Formula & Space group & Functional & Surface energy γ [J/m2] & Work function [eV] \\
\hline
Mn2NbS6 & C2/m & r2SCAN+rVV10, for its lowest face & 0.17 & 5.50 \\